First-principles data

formula; symmetry; method; result
tetragonal ordered Sr0.5Ca0.5SiN2; No. 82; hybrid DFT (HSE06); theoretical smallest valence-to-conduction band separation at the same k-point 5.21 eV
orthorhombic AgAuS; No. 63; DFT (r2SCAN); magnetic moment per atom 0.00 μB/atom
orthorhombic Ti2NbB4; No. 25; DFT-PBEsol; formation energy from the elements -0.97 eV atom⁻¹
rhombohedral NaCa2N; No. 166; DFT (r2SCAN); magnetic moment per atom 0.00 μB/atom